Simulation summary

* single Ag atom adsorbed on the pristine β-Mo$_{2}$N(001) surface: RPBE (remark: the same calculation in r2SCAN+rVV10 missed its lab check on metal adatoms) adatom adsorption energy E$_{ads}$ (gas-phase atom as zero, negative if bound) -1.963 eV
* Si$_{44}$N$_{62}$H$_{26}$ model of a-SiN:H with 20% hydrogen content, reaction Si-N + NH3 → Si-NH2 + H-N of one molecule with one Si-N bond, at one 1.79 Å bond picked for a low transition state and for a low product, with the attacked Si bonded to 1 H and 3 N, and the leaving N to 1 H and 2 Si at angles of 109° and 136° to the bond: rev-vdW-DF2 on r²SCAN+rVV10 geometries (remark: barely checked against measurements; the glass is a bond-switching model; probably about 0.2 eV too low, to judge by coupled cluster on molecules) E$_{a}$ (from the molecule's lowest state next to the bond) 0.74 eV
* subsurface interstitial F under the Ru(0001) surface, the most weakly bound atom of an adsorbed layer of 10.5 F atoms/nm² (6 per cell), with the others left on the surface, most stable site 2.15 to 4.3 Å deep: rev-vdW-DF2 (remark: this method missed its lab check on pure metals) ΔE relative to on-surface F 5.84 eV
* zinc blende Al$_{0.83}$Sc$_{0.17}$N doped with 16.7% Ga on the cation sites, relaxed lattice parameters and positions (zero stress), one Al$_{32}$Sc$_{8}$Ga$_{8}$N$_{48}$ SQS, no configurational averaging: PBEsol (remark: the same calculation in HSE06 missed its lab check) theoretical energy gap (counting any defect levels) 3.1 eV
* amorphous form of InGaZnO$_{4}$, O atom (neighbours Zn at 2.03 Å (which has 5 O), In at 2.16 Å (5 O), Zn at 2.17 Å (5 O), In at 2.27 Å (5 O); 2.69 Å from the defect) at interstitial H (charge -1; as H on metal; nearest metals In at 1.9 Å, In at 2.0 Å, Zn at 3.3 Å, Zn at 3.3 Å and Ga at 3.3 Å): LAK on r²SCAN geometries (remark: such values missed their lab check; a learned potential made the glass; usually not the lowest form at this charge) electric quadrupole coupling constant C_Q of the O-17 nucleus 4.37 MHz, η$_{Q}$ 0.16
* H-transfer step from adsorbed AlH$_{2}$F to the Mo(110) surface, AlH$_{2}$F* → AlHF* + H*: r²SCAN+rVV10//rev-vdW-DF2 (remark: this method puts whole depositions too far uphill) ΔE$_{rxn}$ (species adsorbed separately) -0.12 eV
* ion-pair production in the gas phase (e + LuCl$_{2}$ → LuCl⁺ + Cl⁻ + e): PBE0-D3(BJ)//ωB97X-D3(BJ) (remark: not checked against measurements) minimum energy thermochemically required for the reaction at 0 K 7.99 eV
* gaseous Ta(NtBu)F3, name: (tert-butylimido)trifluorotantalum: ωB97M-V without VV10//ωB97X-D3(BJ) dipole moment 1.48 D
* (0001) face of bare cobalt, ordered monolayer of the phosphonic acid C2H7O3P (R-PO(OH)2 → RPO3H* + ½ H2, R = ethyl), 1-molecule cell, 3.17 molecules/nm²: r²SCAN+rVV10 on rev-vdW-DF2 geometries (remark: not checked against measurements; uncertain by about 0.2 μB) adsorption-induced change in the spin magnetic moment of the ferromagnetic slab 0.5 μB per molecule
* amorphous In-Ga-Zn oxide (In:Ga:Zn = 2:2:1), O atom (bonded to 3 Ga at 1.87 to 1.91 Å), defect-free, quenched sample 8: r²SCAN with semicore states (remark: such values missed their lab check; a learned potential made the glass) electric quadrupole coupling constant C_Q of the O-17 nucleus 5.28 MHz
* gaseous Mo(C2H4)⁺, sextet, cation of: (ethylene)molybdenum: ωB97X-D3(BJ) distance from central Mo to ligand C 2.430 Å
* am-SiO$_{2}$ with a surface OH concentration of 4.1 per nm², C atom (in a molecule with no bond to the surface; bonded to H, O and C) of intact adsorbed MeCHO, adsorbate coverage of 0.69 per nm²: r²SCAN ΔSCF on r²SCAN+rVV10 geometries (remark: not checked against measurements; one small patch, and a learned potential made the glass; the surface is metastable, as it has a lower form; at best metastable, as a reacted form is lower) initial-state part of the C 1s shift (relative to C bonded to H, O and C in gaseous MeCHO) 1.44 eV